{"compound": "a-InGaZnO4 model prepared by cooling at 3 K/ps", "system": "In atom (bonded to 5 O; 3.94 Å from the defect) at an O vacancy holding one H (charge -1; as H on metal; the missing O was bonded to 2 In, 1 Ga and 1 Zn; nearest metals In at 1.3 Å, In at 2.1 Å, Ga at 2.3 Å, Zn at 2.7 Å and Ga at 3.4 Å)", "method": "DFT (r2SCAN)", "remark": "such values missed their lab check, which had only other elements; a learned potential made the glass; metals trap two of the electrons, and in HSE06 such forms are almost never as stable as charge +1", "quadrupole coupling constant C_Q of ¹¹⁵In [MHz]": 168, "EFG tensor asymmetry": 0.80}